{"formula": "Pd4PtS", "sg": "C2/m", "xc": "PBEsol", "remark": "without LO-TO splitting", "highest-frequency Γ mode without LO–TO splitting [cm⁻¹]": 313}
{"formula": "PdAu5Zn4", "sg": "Cmmm", "xc": "PET-OMat-S (machine-learned potential)", "remark": "without LO-TO splitting", "highest-frequency Γ mode without LO–TO splitting [cm⁻¹]": 168}
{"formula": "C17H13F3O5S", "sg": "P-1", "case": "P = 1 GPa", "xc": "CHGNet 0.3.0+D3(BJ) (machine-learned potential)", "remark": "without LO-TO splitting", "highest-frequency Γ mode without LO–TO splitting [cm⁻¹]": 3178}
{"formula": "CaSnCl4", "sg": "C2/m", "xc": "rev-vdW-DF2", "remark": "without LO-TO splitting", "highest-frequency Γ mode without LO–TO splitting [cm⁻¹]": 241}
{"formula": "PdRu8", "sg": "I4/mmm", "xc": "PBEsol", "remark": "without LO-TO splitting", "highest-frequency Γ mode without LO–TO splitting [cm⁻¹]": 250}
{"formula": "CdZnSSe", "sg": "R3m", "case": "at the lattice parameters of MgZnSSe", "xc": "LDA", "remark": "without LO-TO splitting", "highest-frequency Γ mode without LO–TO splitting [cm⁻¹]": 333}
{"formula": "TiNiSi2", "sg": "Cmcm", "xc": "PBEsol", "remark": "without LO-TO splitting", "highest-frequency Γ mode without LO–TO splitting [cm⁻¹]": 522}
{"formula": "SrLi2Pd", "sg": "Cmcm", "xc": "PBEsol", "remark": "without LO-TO splitting", "highest-frequency Γ mode without LO–TO splitting [cm⁻¹]": 357}